First-principles data

Calculations on Li3YBi2 (P-3m1) (temperature: 300, doping: 20) with r2SCAN yield a conductivity mass with 10²⁰ electrons per cm³ at 300 K of 0.43 mₑ, a complexity factor with 10²⁰ electrons per cm³ at 300 K of 4.5, a conductivity mass with 10²⁰ holes per cm³ at 300 K of 0.25 mₑ, a complexity factor with 10²⁰ holes per cm³ at 300 K of 1.5 and a two-signed Seebeck coefficient at 300 K of 0 μV/K.

Calculations on K2CdSn (Cmcm) (temperature: 300, doping: 20) with r2SCAN yield a conductivity mass with 10²⁰ electrons per cm³ at 300 K of 0.53 mₑ, a complexity factor with 10²⁰ electrons per cm³ at 300 K of 1.9, a peak power factor with electrons at 300 K for 10 fs of 5.8 μW/(cm K²), a peak power factor with electrons at 300 K for 10 fs along the best axis of 14.7 μW/(cm K²), a ratio of the best axis's peak power factor with electrons at 300 K to the worst axis's at that doping of 12.5 and a conductivity mass with 10²⁰ holes per cm³ at 300 K of 0.91 mₑ.

With r2SCAN, we obtain for GaAlO3 (R-3) (temperature: 300, doping: 20) a conductivity mass with 10²⁰ electrons per cm³ at 300 K of 0.38 mₑ, a complexity factor with 10²⁰ electrons per cm³ at 300 K of 0.9, a peak power factor with electrons at 300 K for 10 fs of 2.4 μW/(cm K²), a peak power factor with electrons at 300 K for 10 fs along the best axis of 2.5 μW/(cm K²), a ratio of the best axis's peak power factor with electrons at 300 K to the worst axis's at that doping of 1.0 and a conductivity mass with 10²⁰ holes per cm³ at 300 K of 2.26 mₑ.

Calculations on CuGeSiP3 (Cc) (temperature: 300, doping: 20) with r2SCAN yield a conductivity mass with 10²⁰ electrons per cm³ at 300 K of 0.37 mₑ, a complexity factor with 10²⁰ electrons per cm³ at 300 K of 3.4, a peak power factor with electrons at 300 K for 10 fs along the best axis of 19.9 μW/(cm K²), a conductivity mass with 10²⁰ holes per cm³ at 300 K of 0.41 mₑ, a complexity factor with 10²⁰ holes per cm³ at 300 K of 4.8 and a peak power factor with holes at 300 K for 10 fs along the best axis of 30.4 μW/(cm K²).

With r2SCAN, we obtain for CaAuAs (P6_3/mmc) (temperature: 300, doping: 20) a conductivity mass with 10²⁰ electrons per cm³ at 300 K of 0.14 mₑ, a complexity factor with 10²⁰ electrons per cm³ at 300 K of 5.5, a conductivity mass with 10²⁰ holes per cm³ at 300 K of 0.12 mₑ, a complexity factor with 10²⁰ holes per cm³ at 300 K of 4.4 and a two-signed Seebeck coefficient at 300 K of 0 μV/K.

Calculations on KBaP (F-43m) (temperature: 300, doping: 20) with r2SCAN yield a conductivity mass with 10²⁰ electrons per cm³ at 300 K of 1.04 mₑ, a complexity factor with 10²⁰ electrons per cm³ at 300 K of 6.1, a peak power factor with electrons at 300 K for 10 fs along the best axis of 29.7 μW/(cm K²), a conductivity mass with 10²⁰ holes per cm³ at 300 K of 1.72 mₑ, a complexity factor with 10²⁰ holes per cm³ at 300 K of 8.5 and a peak power factor with holes at 300 K for 10 fs along the best axis of 39.0 μW/(cm K²).

With r2SCAN, we obtain for HoCuPH (P4/nmm) (remark: 4f levels left out) a conductivity mass with 10²⁰ electrons per cm³ at 300 K of 0.36 mₑ, a conductivity mass with 10²⁰ holes per cm³ at 300 K of 0.64 mₑ, a two-signed Seebeck coefficient at 300 K of -17 μV/K, a complexity factor with 10²⁰ electrons per cm³ at 300 K of 2.7 and a complexity factor with 10²⁰ holes per cm³ at 300 K of 3.0.

Calculations on ordered HgTe0.75Se0.25 (P-43m) (temperature: 300, doping: 20) with r2SCAN yield a conductivity mass with 10²⁰ electrons per cm³ at 300 K of 0.24 mₑ, a complexity factor with 10²⁰ electrons per cm³ at 300 K of 1.2, a conductivity mass with 10²⁰ holes per cm³ at 300 K of 0.55 mₑ, a complexity factor with 10²⁰ holes per cm³ at 300 K of 1.4 and a peak power factor with holes at 300 K for 10 fs along the best axis of 4.1 μW/(cm K²).

Calculations on TlCuTe (Pnma) (temperature: 300, doping: 20) with r2SCAN with spin-orbit coupling yield a conductivity mass with 10²⁰ electrons per cm³ at 300 K of 0.23 mₑ, a peak power factor with electrons at 300 K for 10 fs of 3.1 μW/(cm K²), a peak power factor with electrons at 300 K for 10 fs along the best axis of 4.2 μW/(cm K²), a conductivity mass with 10²⁰ holes per cm³ at 300 K of 0.58 mₑ, a peak power factor with holes at 300 K for 10 fs of 5.7 μW/(cm K²) and a peak power factor with holes at 300 K for 10 fs along the best axis of 8.8 μW/(cm K²).